Computed values

PBE+U gives NaFeRhF6 (P42nm) a lattice parameter a of 4.906 Å and a length of lattice vector c of 9.832 Å. SevenNet-0 (machine-learned potential) gives Zr3HfO8 (I-42m, #121) ((001) biaxial strain, ε = -1.2%) a total energy per atom referenced to zero strain of 5.288 meV per atom and a mean in-plane stress σ∥ (positive = tensile) of -6.116 GPa. PET-OMat-S (machine-learned potential) predicts that Ru3Mo (Pm-3m, #221) has a mean atomic volume of 14.3 Å³ per atom. PET-OMAD-S+D3(BJ) (machine-learned potential) predicts that InGa4P5 (I-4m2) has a second-order elastic constant C44 of 53.21 GPa, a Poisson's ratio νH in the Hill approximation of 0.285, a calculated Vickers hardness (empirical relation) of 6.161 GPa, a polycrystalline P-wave velocity of 5.527 km/s, a transverse elastic wave velocity in the polycrystal of 3.032 km/s and a Debye temperature from elastic constants of 367.6 K.